Calculated properties

Q: What does rev-vdW-DF2 give for CH3N(CH2)CH2CN(CH)CH3(a) → CH3N(CH)CH2CN(CH)CH3(a) + H(a) on CoAl(110)-Al/Co (remark: not checked against measurements)?
A: The reaction energy E_rxn, non-interacting separate adsorbates is -0.11 eV.

Q: What does HSE06 on r2SCAN+rVV10 geometries give for the defect pyrochlore phase of BaSnO3 (stress-free, space group Fd-3m) (remark: not checked against measurements; the defect-pyrochlore cell's phonons weren't tested)?
A: The calculated energy band gap is 1.2 eV.

Task: estimate the r2SCAN on r2SCAN+rVV10 geometries result for a C atom (in a molecule with no bond to the surface; bonded to 3 H and C) of intact adsorbed BuOH on α-cristobalite SiO2(101) slab with single (Q3) silanols at a coverage of 4.9 nm⁻² (adsorption density 0.61 nm⁻²).
Answer: Bader atomic charge q(C) in the electronic ground state -0.03 e, net Bader charge of the core-ionized carbon atom, core-hole charge included -1.12 e and extra electrons in the adsorbate's Bader volumes with the core hole relative to the ground state (overestimate of charge transfer) 0.04

Task: estimate the optB88-vdW//r2SCAN+rVV10 result for a full inhibitor layer of butylphosphonic acid (bound by BuPO3H2 + OH* → PC4H10O3* + H2O) on a-MoO3 surface (4.1 OH nm⁻²) representing the native oxide of molybdenum (lateral cell area 1.46 nm², 3.4 molecules per square nanometre) (remark: r2SCAN+rVV10 missed its lab check on layers' densities and losses; one patch of a glass that a learned potential made; sensitive to the site; some protons have moved).
Answer: mean ΔE_r per molecule -0.93 eV and reaction energy of re-inserting the least stable molecule into the layer -0.99 eV

Q: What does CCSD(T)//ωB97X-D3(BJ) give for the gas-phase dissociative electron attachment e⁻ + BH2(NCO) → BH2 + NCO⁻ (remark: not checked against measurements)?
A: The reaction threshold energy from thermochemistry at 0 K is 2.29 eV.

Q: What does HSE06 ΔSCF on r2SCAN+rVV10 geometries give for an N atom (in a molecule with no bond to the surface; bonded to 2 C and Si; accepting an H bond from O) of intact adsorbed SiMe3(NMe2) on (2×1)-reconstructed Si(100) surface with one Si–OH and one Si–H per dimer, all Si–OH on the same side of the row (adsorption density 0.85 nm⁻²) (remark: not checked against measurements)?
A: The ΔBE(N 1s) vs. N bonded to 2 C and 1 Si in Me3SiNMe2(g) is -0.13 eV.

Task: estimate the RPBE//rev-vdW-DF2 result for the reaction COOH* → CO2* + H* on Si-terminated tetragonal MoSi2(112).
Answer: E_TS − E_IS, with the adsorbed reactant as initial state 0.17 eV

Task: estimate the transition-state theory on CCSD(T)//PBE0-D3(BJ) result for the gas-phase reaction YCp3 + HF → YCp2F + CpH (remark: not checked against measurements; the reactants first form a complex; the barrier from the reactants' complex may be much higher).
Answer: log10(k_obs/s⁻¹) under pseudo-first-order conditions, 100 Pa co-reactant, 200 °C 5.3, log10(k_obs/s⁻¹) under pseudo-first-order conditions, 100 Pa co-reactant, 300 °C 4.9 and log10(k_obs/s⁻¹) under pseudo-first-order conditions, 100 Pa co-reactant, 400 °C 4.7

Task: estimate the LAK with a full core hole on r2SCAN geometries result for an O atom (of a hydroxyl; neighbours Ga at 2.00 Å (which has 4 O), Zn at 2.04 Å (4 O), Zn at 2.10 Å (4 O); H at 0.983 Å; 0.98 Å from the defect) at interstitial H (charge +1; as a hydroxyl; nearest metals Ga at 2.4 Å, Zn at 2.4 Å, Zn at 2.6 Å, Zn at 2.9 Å and Zn at 3.2 Å) in melt-quenched amorphous InGaZnO4 (quench rate 270 K/ps) (smeared by 1 eV, energy axis anchored to the peak position measured for ZnO) (remark: not checked against measurements; a learned potential made the glass).
Answer: oxygen K-shell absorption cross-section σ at the spectrum's only peak 1.64 Mb

Task: estimate the GGA-PBEsol result for the band of the bend of OH bonded to two Hf (the 2nd highest in wavenumber of 5 such; one mode per cell) at the reacting site after the step O-HfCl3* + H2O → O-HfCl2(OH)* + HCl (earlier: HfCl4 binds at O-H and loses Cl as HCl) on (-111) facet of monoclinic HfO2 hydroxylated to 2.3 terminal and 2.3 bridging OH sites per nm² (1.3 nm² per periodic cell) (remark: not checked against measurements; the product may have lower forms).
Answer: I_IR per cell (E ⊥ surface) 78 km/mol

Task: estimate the rev-vdW-DF2 result for SiClF3(a) → SiF3(a) + Cl(a) on NiSi(111)-Ni/Si.
Answer: d(Si–Cl) at the transition state for the bond being cleaved 2.12 Å, imaginary frequency of the transition state (magnitude, rigid slab) 101 cm-1, net QTAIM charge on the adsorbate in the transition state -0.23 e and ΔZPE‡ (forward) -0.03 eV

Q: What does rev-vdW-DF2//r2SCAN+rVV10 give for the etch reaction LaF3(s) + CH3SH(g) → LaF2(SCH3)(g) + HF(g) of LaF3(s) (space group P-3c1) (remark: only r2SCAN+rVV10 has a lab check's verdict)?
A: The ΔE_overall per atom removed is 4.92 eV.

Q: What does r2SCAN+rVV10//rev-vdW-DF2 give for adsorbed Cl atom on Mo(110) (remark: the same calculation in rev-vdW-DF2 missed its lab check on binding energies)?
A: The Gibbs adsorption energy within the harmonic approximation at 200 °C and 10 Pa is -3.55 eV, the Gibbs adsorption energy within the harmonic approximation at 300 °C and 10 Pa is -3.34 eV and the Gibbs adsorption energy within the harmonic approximation at 400 °C and 10 Pa is -3.13 eV.

Task: estimate the transition-state theory with Eckart tunneling on CCSD(T)//ωB97X-D3(BJ) result for the reaction of Si(CH3)4 with HCOOH to form Si(CH3)3(OCHO) and CH4 in the gas phase (remark: the same calculation in ωB97M-V missed its lab check on rates).
Answer: common logarithm of the high-pressure limiting rate coefficient in cm³ molecule⁻¹ s⁻¹ at 100 °C -39.2, common logarithm of the high-pressure limiting rate coefficient in cm³ molecule⁻¹ s⁻¹ at 200 °C -34.0, common logarithm of the high-pressure limiting rate coefficient in cm³ molecule⁻¹ s⁻¹ at 300 °C -30.6 and common logarithm of the high-pressure limiting rate coefficient in cm³ molecule⁻¹ s⁻¹ at 400 °C -28.1

Q: What does scalar-relativistic r2SCAN give for a pair of neutral As and Pb atoms in vacuum (lowest electronic state found, classical scattering, repulsive part of the potential, Pb projectile on a stationary As target, lab-frame energy) (remark: not checked against measurements)?
A: The −(1/N)(dE/dx)_n at E = 377 eV is 737 eV Å², the −(1/N)(dE/dx)_n at E = 1130 eV is 1440 eV Å², the −(1/N)(dE/dx)_n at E = 3766 eV is 2760 eV Å² and the −(1/N)(dE/dx)_n at E = 11297 eV is 4530 eV Å².

Q: What does r2SCAN with HSE06 band edges give for Cl on F's site in rutile MgF2 (space group P42/mnm) (in the growth that favours it most, with chemical potentials relative to the elements of -3.24 eV for Cl and -5.76 eV for F) (remark: not checked against measurements)?
A: The defect formation energy ΔH_D,q (q = +1, E_F = E_V) is -0.30 eV, the defect formation energy ΔH_D,q (q = 0, E_F = E_V) is 1.34 eV and the formation energy ΔE_f with the Fermi level at the center of the bandgap is 1.34 eV.

Q: What does transition-state theory on rev-vdW-DF2 on r2SCAN+rVV10 geometries give for one Xe atom in Si28B6P4O75 glass (a borophosphosilicate with Si, B and P in the atomic proportions 14:3:2) (remark: not checked against measurements; the glass is a bond-switching model; uncertain by an order of magnitude or more; a real film may be far more permeable; in some cells a lower path may be missing, or counted from a lower form of the glass)?
A: The dilute-gas permeability at 25 °C (log10 of the value in mol/(m s Pa), median of 5 cells) is -54.2, the dilute-gas permeability at 200 °C (log10 of the value in mol/(m s Pa), median of 5 cells) is -39.5, the dilute-gas permeability at 400 °C (log10 of the value in mol/(m s Pa), median of 5 cells) is -32.1 and the dilute-gas permeability at 900 °C (log10 of the value in mol/(m s Pa), median of 5 cells) is -24.5.

Task: estimate the r2SCAN+rVV10 result for initially bare Ir(111), after adsorbing 1.3 N per nm² (0.76 nm² cell).
Answer: total number of ruptured back bonds in the cell 0.0

Q: What does r2SCAN+rVV10//rev-vdW-DF2 give for CH3CCH2(a) → CH2CCH2(a) + H(a) on RhAl(110)-Al/Rh (remark: the same calculation in rev-vdW-DF2 missed its lab check)?
A: The E_TS − E_IS, with the adsorbed reactant as initial state is 0.41 eV.

Q: What does r2SCAN-D4//ωB97X-D3(BJ) give for the gas-phase dissociation V(NEtMe)4 → V(NEtMe)3 + NEtMe (remark: not checked against measurements)?
A: The ΔE_diss(0 K) is 2.93 eV.

Q: What does rev-vdW-DF2 give for adsorbed layer of O atoms on Hf/N-terminated HfN(100) (slab cell with a surface area of 1.03 nm²) (remark: the surface itself rearranges; at best metastable in rev-vdW-DF2; the program warned about an electronic state; may be far too high, as forms that rebuild the surface were set aside)?
A: The φ (coverage 5.8 nm⁻²) is 4.95 eV, the average QTAIM (Bader) charge per adsorbate at 5.8 nm⁻² is -1.17 e, the φ (coverage 6.8 nm⁻²) is 5.00 eV and the average QTAIM (Bader) charge per adsorbate at 6.8 nm⁻² is -1.13 e.

Task: estimate the ωB97X-D3(BJ) result for gaseous SiCl2(NMe3)⁺ (doublet, cation of: dichloro(trimethylamine)silicon).
Answer: ZPE 3.516 eV

Q: What does RPBE//r2SCAN+rVV10 give for the etch step *NH + HCl(g) → Cl (on 1 Zr) + *NH-H (HCl splitting its H-Cl bond; once the site has reacted with 1 HCl) on unpassivated ZrN(100) surface (1.36 nm² slab cell) (remark: not checked against measurements; its electronic state is in doubt)?
A: The binding energy of the reactant on the surface before reaction (negative if bound) is -0.20 eV.

Task: estimate the vdW-DF2 result for Br2 adsorbed on Ru(0001), with a quarter layer of O in hcp hollows (2×2) (coverage 0.99 per nm², reacted: split into 2 × Br (on Ru), 1 Br-Br bond opened) (remark: not checked against measurements).
Answer: reactive chemisorption energy, gas-phase reference (negative = exothermic) -3.08 eV